Simulation summary

| Compound | Case | Theory | Remark | Pseudocubic short-axis length [angstrom] | Middle pseudocubic lattice parameter [angstrom] | Longest edge of the pseudocubic cell [angstrom] |
|---|---|---|---|---|---|---|
| P21/c Hf$_{0.75}$Zr$_{0.25}$O$_{2}$ with 12.5% of the cations replaced by Al, charge-balanced by O vacancies at 3.12% site concentration | fully relaxed, single Hf$_{21}$Zr$_{7}$Al$_{4}$O$_{62}$ SQS | r2SCAN | not checked against measurements | 5.099 | 5.104 | 5.325 |
| P21/c Hf$_{0.5}$Zr$_{0.5}$O$_{2}$ with 6.25% of the cations replaced by Y, charge-balanced by O vacancies at 1.56% site concentration | in-plane lattice fixed to the polar phase's (001) plane at -3% biaxial strain, most stable orientation of this phase, one Hf$_{15}$Zr$_{15}$Y$_{2}$O$_{63}$ special quasirandom structure | r2SCAN+rVV10 | not checked against measurements | 4.903 | 5.104 | 5.430 |
| Pca2₁ HfO$_{2}$ with 3.12% Ca on cation sites, compensated by vacancies on 1.56% of O sites | in-plane lattice fixed to the polar phase's (111) plane at -2% biaxial strain, most stable orientation of this phase, one Hf$_{31}$CaO$_{63}$ special quasirandom structure | r2SCAN+rVV10 | not checked against measurements | 4.988 | 5.031 | 5.190 |
| polar orthorhombic HfO$_{2}$ (space group Pca2₁) | film constrained in plane to the (101) net of the polar phase, biaxially strained by -1%, in its own energetically favored orientation | LDA | not checked against measurements | 4.928 | 4.992 | 5.182 |
| aluminum–silicon co-doped tetragonal ZrO$_{2}$ (P42/nmc), on 12.5% and 6.25% of cation sites respectively, with 3.12% of O sites vacant as compensation | fully relaxed, single Zr$_{26}$Al$_{4}$Si$_{2}$O$_{62}$ SQS | r2SCAN | not checked against measurements | 5.018 | 5.032 | 5.199 |
| monoclinic ZrO$_{2}$ (P21/c) alloyed with In and Ta at 6.25% and 6.25% of the metal sites, respectively | fully relaxed, single Zr$_{28}$In$_{2}$Ta$_{2}$O$_{64}$ SQS | LDA | not checked against measurements | 5.077 | 5.175 | 5.234 |
| antipolar Pbca phase of ZrO$_{2}$ with Y substituted on 6.25% of the cation sites and 1.56% of the O sites vacant for charge compensation | in-plane lattice fixed to the polar phase's (001) plane at 0% biaxial strain, most stable orientation of this phase, one Zr$_{30}$Y$_{2}$O$_{63}$ special quasirandom structure | LDA | not checked against measurements | 5.013 | 5.032 | 5.220 |
| ZrO$_{2}$, tetragonal, S.G. P42/nmc, 37.5% of cation sites occupied by Ti | fully relaxed, single Zr$_{20}$Ti$_{12}$O$_{64}$ SQS | r2SCAN | not checked against measurements; the tetragonal cell is distorted, and is tetragonal only on average | 4.970 | 5.014 | 5.291 |
| monoclinic (P21/c) Hf0.5Zr0.5O2 with Al on 6.25% of the cation sites, Ce on 3.12% of the cation sites and compensating vacancies on 1.56% of the O sites | stress-free, one quasi-random Zr15Hf14Al2CeO63 cell | r2SCAN | not checked against measurements | 5.135 | 5.180 | 5.299 |
| Y/Ta co-doped tetragonal ZrO$_{2}$ (P42/nmc) with 12.5% Y and 12.5% Ta on the cation sites | fully relaxed, single Zr$_{24}$Y$_{4}$Ta$_{4}$O$_{64}$ SQS | r2SCAN+rVV10 | not checked against measurements | 5.107 | 5.123 | 5.193 |
| monoclinic (P21/c) ZrO2 with C on 6.25% of the cation sites | stress-free, one quasi-random Zr30C2O64 cell | r2SCAN+rVV10 | not checked against measurements | 5.166 | 5.179 | 5.328 |
| antipolar Pbca phase of HfO$_{2}$ with Ba substituted on 3.12% of the cation sites and 1.56% of the O sites vacant for charge compensation | in-plane lattice fixed to the polar phase's (001) plane at -1% biaxial strain, most stable orientation of this phase, one Hf$_{31}$BaO$_{63}$ special quasirandom structure | PBEsol | not checked against measurements | 4.970 | 5.102 | 5.196 |
| monoclinic ZrO$_{2}$ (P21/c) alloyed with Zn and Mo at 3.12% and 3.12% of the metal sites, respectively | fully relaxed, single Zr$_{30}$ZnMoO$_{64}$ SQS | r2SCAN+rVV10 | not checked against measurements | 5.116 | 5.220 | 5.280 |
| Ce-substituted Pbca HfO$_{2}$ (antipolar orthorhombic), Ce/(all cations) = 6.25% | in-plane lattice fixed to the polar phase's (111) plane at +2% biaxial strain, most stable orientation of this phase, one Hf$_{30}$Ce$_{2}$O$_{64}$ special quasirandom structure | LDA | not checked against measurements | 5.037 | 5.062 | 5.233 |
| ZrO$_{2}$, tetragonal, S.G. P42/nmc, 6.25% of cation sites occupied by Ge | in-plane lattice fixed to the polar phase's (111) plane at +2% biaxial strain, most stable orientation of this phase, one Zr$_{30}$Ge$_{2}$O$_{64}$ special quasirandom structure | r2SCAN | not checked against measurements; the tetragonal cell is distorted, and is tetragonal only on average | 5.099 | 5.134 | 5.270 |
| Ge-substituted Pbca Hf$_{0.5}$Zr$_{0.5}$O$_{2}$ (antipolar orthorhombic), Ge/(all cations) = 18.8% | fully relaxed, single Hf$_{13}$Zr$_{13}$Ge$_{6}$O$_{64}$ SQS | r2SCAN | not checked against measurements | 5.006 | 5.066 | 5.171 |